First-principles data

When a free-standing (100) slab of polar orthorhombic (Pca21) HfO2 with 6 cation layers (polar c axis, coverage of 2 NH3 per 25 Å² on each face) is calculated with one-shot HSE06 on r2SCAN+rVV10 orbitals and geometries (remark: not checked against measurements; it may have no barrier to the lower form; only metastable), the γ_surf (mean of both faces, relative to the crystal and free NH3 at 0 K) is 0.61 J m-2.